{"compound": "low quartz (SiO2)", "system": "V_Si–Ge_Si, lowest-energy configuration for each charge state", "method": "DD-r²SCAN", "remark": "depends on the cell's size; not checked against measurements", "trace of the relaxation volume tensor for q = -1, E_F at the VBM [Å3]": -45.1, "charge-state -1 relaxation volume, Fermi level pinned to the conduction band edge [Å3]": -65.7}
{"compound": "bare a-Al2O3", "system": "reacted EtSH (split into C2H5S (on Al) and H (on O)), θ = 0.90 nm⁻²", "method": "r²SCAN on r²SCAN+rVV10 geometries", "remark": "one small patch, and a learned potential made the glass; other products may be lower", "adsorbate-induced VL shift vs. the surface before adsorption [eV]": 0.01}
{"compound": "zinc-blende GaAs", "space_group": "F-43m", "system": "interstitial As, net spin 0 μB at charge +1 and 1 μB at charge 0, in a metastable form at charge +1", "method": "DD-r²SCAN", "remark": "such barriers missed their lab check, and real ones can be far lower", "electron capture barrier from Marcus theory (initial charge state +1) [eV]": 1.06, "classical hole capture barrier at charge 0 from the configuration coordinate diagram [eV]": 0.02, "Marcus barrier for hole capture in charge state 0 [eV]": 0.02}
{"compound": "a-In-Zn-O (cation ratio In:Zn = 1:2)", "system": "In atom (bonded to 5 O and 1 H; to 5 O without the defect; 1.89 Å from the defect) at interstitial H (charge -1; as H on metal; nearest metals Zn at 1.8 Å, In at 1.9 Å, In at 2.3 Å, Zn at 2.8 Å and Zn at 3.2 Å)", "method": "LAK on r²SCAN geometries", "remark": "such values missed their lab check, which had only other elements; a learned potential made the glass; usually not the lowest form at this charge; includes a lasting rearrangement of the glass", "QCC C_Q for In-115 [MHz]": 242}
{"compound": "gaseous MoF5(hmds)", "system": "name: (bis(trimethylsilyl)amido)pentafluoromolybdenum", "method": "G0W0@ωB97X-D3(BJ)//ωB97X-D3(BJ)", "remark": "not checked against measurements", "binding energy of occupied level 19, counted from the highest, with levels of like energy grouped [eV]": 14.8, "binding energy of occupied level 20, counted from the highest, with levels of like energy grouped [eV]": 15.1, "binding energy of occupied level 21, counted from the highest, with levels of like energy grouped [eV]": 15.1, "binding energy of occupied level 22, counted from the highest, with levels of like energy grouped [eV]": 15.4, "binding energy of occupied level 23, counted from the highest, with levels of like energy grouped [eV]": 15.7, "binding energy of occupied level 24, counted from the highest, with levels of like energy grouped [eV]": 16.0}
{"compound": "adsorbate-free Ir(111)", "system": "gain peak (mostly the antisymmetric C-H stretch of CH3 bonded to Si) in the infrared difference spectrum (after less before, reacting groups only, field normal to the surface, 20 cm-1 line width) of the step SiMe3* → SiMe2* + Me* (earlier: SiMe3(NMe2) dissociates at its bond to NMe2), cell area 1.0 nm²", "method": "r²SCAN+rVV10", "remark": "such values missed their lab check in r2SCAN+rVV10; the product may have lower forms", "band position (harmonic approximation) [cm-1]": 3045}
{"compound": "the second transition state in the aqueous cleavage of the Si-N bond of SiF3-NHSiH3 (a cluster model of silicon nitride) by F⁻", "system": "6 further explicit waters, etchant at 1 mol/L, associative path; at this point: Si-O forms", "method": "B3LYP-D4/C-PCM", "silicon–nitrogen separation along the bond to the leaving group [Å]": 1.745, "magnitude of the imaginary vibrational frequency [cm-1]": 73, "length of the forming Si–O bond [Å]": 2.518, "angle of the bond being formed to the leaving-group bond [degrees]": 82}
{"compound": "monoclinic Ga2O3", "system": "Ge_Ga–Fe_Ga, charge 0, spin 2, on the Ga site with 4 O at a mean 1.84 Å and the Ga site with 6 O at a mean 2.00 Å, about C1 symmetry, nucleus: Fe with 6 O at 2.00 to 2.20 Å, part of the defect and with the most spin", "method": "r²SCAN on HSE06 geometries", "net spin within the atom's Voronoi cell [electrons]": 3.675}
{"compound": "a-In-Ga-O (cation ratio In:Ga = 1:5)", "system": "O atom (neighbours Ga at 1.87 Å (which has 4 O), Ga at 1.91 Å (3 O), In at 2.20 Å (6 O); 1.95 Å from the defect) at an O vacancy holding one H (charge -1; as H on metal; the missing O was bonded to 3 Ga; nearest metals Ga at 1.6 Å, Ga at 1.8 Å, Ga at 2.5 Å, Ga at 3.4 Å and Ga at 3.6 Å)", "method": "LAK ΔSCF on r²SCAN geometries", "remark": "not checked against measurements; a learned potential made the glass; metals trap two of the electrons, and in HSE06 such forms are almost never as stable as charge +1; without the cell's charged background, about 0.2 eV higher per unit of positive charge", "O 1s core-level binding energy shift relative to the O average in the defect-free film [eV]": -0.97}
{"compound": "4H-SiC(0001), with one H on each top Si atom", "system": "etch step (*C)2Si(OH)2 + H2O(g) + H2O(g) → (*C)Si(OH)3 + *CH + H2O(g) (H2O breaking the Si-C back bond, with a second H2O as the proton's relay; once the site has reacted with 1 H2O), 0.98 nm² cell", "method": "rev-vdW-DF2//r²SCAN+rVV10", "remark": "r2SCAN+rVV10 missed its lab check on barriers; a higher saddle may lie on the way; on the hexagonally stacked one of this polytype's two terraces", "E_act (adsorbed reactants → TS) [eV]": 2.87, "energy of the transition state with respect to the infinitely separated reactants [eV]": 1.90, "reverse barrier from the adsorbed products [eV]": 2.78}
{"compound": "diffusion of the pair of substitutional P and a vacancy on Si sites along the (114)[1-10] symmetric tilt grain boundary in C11b MoSi2", "method": "DFT (r2SCAN)", "remark": "not checked against measurements", "ΔE_m ([1-10]) [eV]": 1.66, "ΔE_m ([22-1]) [eV]": 2.80, "migration barrier along the easiest direction, referenced to bulk [eV]": 0.80, "migration barrier in the easiest direction minus the bulk's, plus the segregation energy [eV]": -1.19}
{"compound": "Ru(0001), with a full layer of H in fcc hollows", "system": "reacted SiH2(NHtBu)2 (turned into C8H23N2Si (with H from the slab, on Ru)), coverage 0.63 per nm²", "method": "r²SCAN on r²SCAN+rVV10 geometries", "remark": "other products may be lower", "work function of the adsorbate-covered surface [eV]": 3.45}
{"compound": "quartz-type GeO2", "system": "Y_Ge–Y_Ge, lowest-energy configuration for each charge state", "method": "DD-r²SCAN", "remark": "depends on the cell's size; not checked against measurements", "relaxation volume of the defect with charge 0 [Å3]": 20.5, "biaxial strain coefficient of the formation energy, (001) plane, tensile strain positive, charge state q = 0 [meV/%]": -70, "dE_f/dε for uniaxial stress ∥ [100] (ε > 0 in tension, q = 0, min. over orientations) [meV/%]": -74, "strain sensitivity of the defect formation energy under [100] uniaxial tensile stress, signed maximum over orientations (q = 0) [meV/%]": 34}
{"compound": "monoclinic HfO2", "space_group": "P21/c", "system": "Os on Hf's site, charge +2, spin 1, about C1 symmetry, nucleus: O with 1 Os at 1.97 Å and 2 Hf at 2.12 Å, 1.97 Å from the atom with the most spin", "method": "hybrid DFT (HSE06)", "integrated p spin density inside the atomic PAW sphere [electrons]": 0.033}
{"compound": "InF3 (01-12)", "system": "reaction In(OiPr)3* → In vacancy + In(OiPr)3(g) at a top In atom (originally bonded to 6 F), 1.17 nm² surface cell", "method": "HSE06-D3(BJ)//r²SCAN+rVV10", "remark": "not checked against measurements; a state may be metastable", "E_des of the etch product [eV]": 4.89}
{"compound": "a-In-Ga-O (cation ratio In:Ga = 1:1)", "system": "H atom (neighbours Ga at 1.76 Å (which has 4 O), In at 1.86 Å (5 O); nearest O at 2.38 and 2.53 Å) at interstitial H (charge -1; as H on metal; nearest metals Ga at 1.8 Å, In at 1.9 Å, In at 3.0 Å, In at 3.6 Å and In at 3.7 Å)", "method": "DFT (r2SCAN)", "remark": "such values missed their lab check, which had only other elements; a learned potential made the glass; usually not the lowest form at this charge; includes a lasting rearrangement of the glass", "quadrupolar coupling C_Q(²H) [MHz]": 0.081, "asymmetry parameter η of the electric field gradient tensor": 0.05}